| Crystal | Case | Method | Remark | Energy of substitution [eV] |
|---|---|---|---|---|
| post-titanite CaGe2O5 | Fe on the Ge site (6-fold site), 1-in-8 replacement | LDA | doubtful: it includes the strain energy of another functional's geometry | 1.9 |